Simulation summary

Formula  System  Theory  Remark  E_seg (vs. film center, negative = favorable) [eV per Y]
free-standing (001) slab of monoclinic (P21/c) Hf0.5Zr0.5O2 with 6 cation layers  Hf and Zr in alternate planes, 2×1 cell, bare, doped with 1 Y for Hf and 1 interstitial H per 53 Å² cell, dopants in the outermost cation layer at the face with the lower vacuum level before doping  r2SCAN on r2SCAN+rVV10 geometries  the same calculation in r2SCAN+rVV10 missed its lab check  -1.673